L12 TiIr3 (Pm-3m), Mn substituting for Ti, 1 in 8 by PBEsol → lattice constant a 3.826 Å, mean distance from the doped site to its 12 nearest neighbours 2.669 Å, change in volume per atom -0.582 %
P2TiW(11-20) slab (P-3m1), 11.2 Å film by HSE06 → work function 4.42 eV
Ag5Se4(001) slab (I4/m), 8.6 Å film by BEEF-vdW → work function 5.53 eV
AlGa2Sb3 (P63mc) by r2SCAN0 → calculated widest gap near the Fermi level 1.757 eV, calculated gap between filled and empty levels 1.757 eV
GaScInN3 (Cc) by vdW-DF-cx (remark: doubtful: it includes the strain energy of another functional's geometry) → formation energy -0.92 eV/atom
In2S3 (I41/amd), Ga substituting for In (site 1 of 3), 1 in 16 by vdW-DF3-opt2 (remark: doubtful: it includes the strain energy of another functional's geometry) → substitution energy 0.11 eV
YTaN2 (P63/mmc), Gd substituting for Y, 1 in 8 by PBEsol+SOC → density of states within about 0.4 eV of the Fermi level 0.061 states/eV per atom, net spin moment of the cell 6.966 μB, largest spin moment on one atom 6.665 μB, largest orbital moment on one atom, in size 0.042 μB
Ba2Se3(010) slab (Cmc21), 4.4 Å film by HSE06 → calculated smallest direct gap 2.867 eV
IrRu(001) slab (Pmma), 14.1 Å film by PBEsol → density of states within about 0.2 eV of the Fermi level 1.029 states/eV per atom
CY3(010) slab (Immm), 5.0 Å film by HSE06 (remark: doubtful: it includes the strain energy of another functional's geometry) → surface energy 0.82 J/m2
V12ZnHg3N2 (I4mm) by PBEsol → density of states within about 0.4 eV of the Fermi level 0.882 states/eV per atom, energy of mixing from V6Zn2N and V6Hg2N in the P4/mmm structure -4.926 meV/atom
Al5In (P4/mmm), Si atom occupying an Al lattice site (SiAl) (site 1 of 3), 1 in 20 by MS-PBEl (remark: doubtful) → substitution energy 0.42 eV
Ba5Bi2P (P-1), Se atom occupying a P lattice site (SeP), 1 in 4 by HSE06 → density of states within about 0.4 eV of the Fermi level 0.539 states/eV per atom
titanium dioxide(B) (C2/m), Er atom occupying a Ti lattice site (ErTi) (6-fold site), 1 in 12 by HSE06 → calculated gap between filled and empty levels 0.681 eV, net spin moment of the cell 4 μB, largest spin moment on one atom 3.265 μB
Cl6K2LiSc (I4/m), Ba atom occupying a K lattice site (BaK), 1 in 10 by r2SCAN+rVV10 → substitution energy -0.65 eV
Au3Yb7 (P63mc), Ca atom occupying an Yb lattice site (CaYb) (site 1 of 3), 1 in 28 by PBEsol → substitution energy 0.13 eV